First-principles data

According to r²SCAN, a two-dimensional structure of GeBi2Te4 (double layer, interlayer rotation 180°, Te at the Bi top site) (remark: doubtful) has a conduction band minimum below the vacuum level of 4.14 eV.
At the r2SCAN+D3(BJ)+SOC level, a two-dimensional structure of platinum disulfide (two monolayers in the same orientation, sulfur above sulfur) shows an interlayer binding energy E_b of the two sheets of 0.223 J/m2.
At the PBEsol level, Pt3PdSi4 in Pm shows a volume of 14.8 Å³/atom.
According to SevenNet-l3i5 (machine-learned potential), ordered CoNiSi1.5Ge0.5 in Pm (periodic 1/1 multilayer) has a B_0 of 170 GPa.
According to r²SCAN, LaYH2O4 in Pm (periodic 1/1 multilayer) has a computed E_gap of 4.43 eV.
According to LDA, AlVSe4 in P2/m has a N(E) within ~0.4 eV of E_F of 0.532 states/eV per atom, a largest local spin magnetic moment μ_spin of 0.000 Bohr magnetons and a spin polarisation near the Fermi level of 15.80 %.
At the PBE+D3(BJ) level, Mo2SSe3 in P3m1 shows a volume of 19.0 Å³/atom.
According to r²SCAN, α-Zr in P63/mmc has a N(E) within ~0.4 eV of E_F of 0.953 states/eV per atom.
According to PBE+D2, a sheet of MoSe2 (two layers, parallel, Se over Mo) has a conduction band minimum below the vacuum level of 3.96 eV.
According to revTPSS, a two-dimensional structure of carbon (two monolayers in the same orientation, carbon above carbon) (remark: doubtful) has a WF of 4.19 eV.
At the MACE-MPA-0 (machine-learned potential) level, PtAs2 in C2/c shows a Debye temperature from elastic constants of 286.7 K. In experiments on PtAs2 (Pa-3), the Debye temperature is 325 K (approximate).
At the PBE level, Sb3AlAs4 in Pmm2 shows a volume of 25.4 Å³/atom.